DFT results

Ca vacancy in CaSc2O4 in Cmcm was studied in hybrid DFT (HSE06), where its donor level (+/0) above Ev equals 0.97 eV, its donor level (+/0) below Ec equals 3.52 eV, its transition level (0/2−) above Ev equals 1.25 eV and its transition level (0/2−) below Ec equals 3.23 eV.
S on O's site in Ga3O3(PO4) in R3m (site 9b at 0.21 0.79 0.77) was studied in DD-RSH-CAM (remark: further charges may be stable), where its transition level (4+/2+) above Ev equals 2.55 eV, its transition level (4+/2+) below Ec equals 4.88 eV, its transition level (2+/0) above Ev equals 3.10 eV and its transition level (2+/0) below Ec equals 4.33 eV.
Within PBE0, a fluorine-on-oxygen substitution complexed with a nitrogen-on-oxygen substitution (FO–NO) in tetragonal HfSiO4 in I41/amd, tetragonal (remark: the host may rearrange around F_O–N_O(-2)) is found to have a transition level (0/2−) above Ev of 6.31 eV.
Within hybrid DFT (HSE06), a tin-on-indium substitution (SnIn) in orthorhombic In2AlN3 in Cmc21, orthorhombic is found to have a donor level (+/0) above Ev of 2.04 eV and a donor level (+/0) below Ec of 0.02 eV.
An oxygen-on-nitrogen substitution (ON) in monoclinic ordered In0.125Ga0.875N in Cm, monoclinic (2a position with (x, y, z) = (0.27, 0, 0.67)) was studied in r2SCAN with HSE06 band edges, where its donor level (+/0) above Ev equals 2.67 eV and its donor level (+/0) below Ec equals 0.02 eV.
A magnesium-on-aluminum substitution (MgAl) in monoclinic Sr3Al2As4 in C2/c, monoclinic was studied in hybrid DFT (HSE06) (remark: further charges may be stable), where its acceptor level (0/−) above Ev equals 0.02 eV and its acceptor level (0/−) below Ec equals 1.76 eV.
Within r2SCAN with HSE06 band edges, a chlorine-on-oxygen substitution (ClO) in carlfriesite (CaTe3O8) (site (0.1, 0.24, 0.12), multiplicity 8, Wyckoff letter f) is found to have a transition level (+/−) above Ev of 2.46 eV and a transition level (+/−) below Ec of 1.23 eV.
Within r2SCAN with HSE06 band edges, a carbon-on-oxygen substitution (CO) in lithiowodginite (LiTa3O8) (site (0.12, 0.2, 0.6), multiplicity 8, Wyckoff letter f) (remark: further charges may be stable) is found to have a transition level (4+/2+) above Ev of 2.84 eV, a transition level (4+/2+) below Ec of 2.10 eV, a transition level (2+/2−) above Ev of 3.13 eV and a transition level (2+/2−) below Ec of 1.81 eV.
A cadmium-on-gallium substitution complexed with the gallium vacancy (CdGa–VGa) in wurtzite GaN in P63mc, hexagonal was studied in hybrid DFT (HSE06) (remark: Cd_Ga–v_Ga(+2) can rearrange into a lower defect; the host may rearrange around Cd_Ga–v_Ga(+2); Cd_Ga–v_Ga(+1) can rearrange into a lower defect; the host may rearrange around Cd_Ga–v_Ga(+1); Cd_Ga–v_Ga can rearrange into a lower defect), where its double donor level (2+/+) above Ev equals 0.50 eV and its double donor level (2+/+) below Ec equals 2.70 eV.
Within hybrid DFT (HSE06), the bromine vacancy (VBr) in monoclinic Hg2PBrCl in C2/m, monoclinic is found to have a transition level (+/−) above Ev of 2.00 eV and a transition level (+/−) below Ec of 0.14 eV.
Within hybrid DFT (HSE06), a tungsten-on-hafnium substitution complexed with the zirconium vacancy (WHf–VZr) in monoclinic ordered Hf0.5Zr0.5O2 in Pc, monoclinic (ordered alloy) (remark: some electrons of W_Hf–v_Zr(-7) may be the host's own; W_Hf–v_Zr(-7) may not be converged; a level of W_Hf–v_Zr may be missing) is found to have a transition level (4−/7−) above Ev of 5.39 eV and a transition level (4−/7−) below Ec of 0.19 eV.
Within r2SCAN+rVV10 with HSE06 band edges, the tellurium self-interstitial (Te_i) in cubic ordered ZnTe0.25Se0.75 in P-43m, cubic is found to have a double donor level (2+/+) above Ev of 0.28 eV, a double donor level (2+/+) below Ec of 1.85 eV, a donor level (+/0) above Ev of 0.47 eV and a donor level (+/0) below Ec of 1.66 eV.